{"compound": "adsorbate-free Si(100) with buckled Si-Si dimers in a p(2×2) arrangement", "system": "Cl atom (bonded to Hf, and to Si of the surface; one of 2 alike) of intact adsorbed HfCl4, surface coverage 0.85 nm⁻²", "method": "r2SCAN ΔSCF on r2SCAN+rVV10 geometries", "remark": "its lab check passed, but had no case like this; at best metastable, as a reacted form is lower", "core-level Cl 2p3/2 binding energy (from the vacuum level of the adsorbate-free surface, calibrated to one measured line) [eV]": 204.91}
{"compound": "fluorinated (1̄11) surface of monoclinic HfO₂ with 18.3 F atoms per nm²", "system": "Cl atom (bonded to Si, and to Hf of the surface) of intact adsorbed SiMe3Cl, surface coverage 0.76 nm⁻²", "method": "PBEsol ΔSCF on r2SCAN+rVV10 geometries", "remark": "its lab check passed, but had no case like this; the surface is metastable, as it has a lower form; a bond of the surface opens", "core-level Cl 2p3/2 binding energy (from the vacuum level of the adsorbate-free surface, calibrated to one measured line) [eV]": 206.66}
{"compound": "bare Ir(111)", "system": "Cl atom (bonded to 3 Ir of the surface; one of 2 alike) of the adsorbed product of the step TiCl3* → TiCl2* + Cl* (earlier: TiCl4 dissociates at its bond to Cl), coverage 0.98 per nm²", "method": "RPBE ΔSCF on r2SCAN+rVV10 geometries", "remark": "its lab check passed, but had no case like this; the product may have lower forms", "core-level Cl 2p3/2 binding energy (from the Fermi level, calibrated to one measured line) [eV]": 198.79}
{"compound": "OH-terminated α-cristobalite SiO₂(101) bearing 4.9 single Si–OH groups per square nanometer", "system": "Cl atom (in AlCl; bonded to Al) of reacted AlCl (turned into AlClHO (with OH from the slab, on O and Si)), surface coverage 0.61 nm⁻²", "method": "HSE06 ΔSCF on r2SCAN+rVV10 geometries", "remark": "its lab check passed, but had no case like this; other products may be lower", "core-level Cl 2p3/2 binding energy (from the vacuum level of the adsorbate-free surface, calibrated to one measured line) [eV]": 204.67}
{"compound": "adsorbate-free Mo (110) facet", "system": "Cl atom (in Cl4W; bonded to W, and to Mo of the surface; one of 2 alike) of the adsorbed product of the step WCl5 → WCl4* + Cl*, surface coverage 0.89 nm⁻²", "method": "PBEsol ΔSCF on r2SCAN+rVV10 geometries", "remark": "its lab check passed, but had no case like this; the product may have lower forms", "core-level Cl 2p3/2 binding energy (from the Fermi level, calibrated to one measured line) [eV]": 199.11}
{"compound": "hydroxyl-terminated α-Al₂O₃(0001) at a bridging OH coverage of 15.3 nm⁻²", "system": "Cl atom (in Cl3Si; bonded to Si; accepting an H bond from O; one of 3 alike) of the adsorbed product of the step O-H* + SiCl4 → O-SiCl3* + HCl, surface coverage 0.73 nm⁻²", "method": "r2SCAN ΔSCF on r2SCAN+rVV10 geometries", "remark": "its lab check passed, but had no case like this; the product may have lower forms", "core-level Cl 2p3/2 binding energy (from the vacuum level of the adsorbate-free surface, calibrated to one measured line) [eV]": 204.63}
{"compound": "Ru(0001), with a quarter layer of O in hcp hollows (2×2)", "system": "Cl atom (bonded to 2 Ru of the surface) of reacted MoO2Cl2 (split into ClMoO2 (on O and Ru) and Cl (on Ru)), coverage 0.99 per nm²", "method": "PBEsol ΔSCF on r2SCAN+rVV10 geometries", "remark": "its lab check passed, but had no case like this; other products may be lower", "core-level Cl 2p3/2 binding energy (from the Fermi level, calibrated to one measured line) [eV]": 198.40}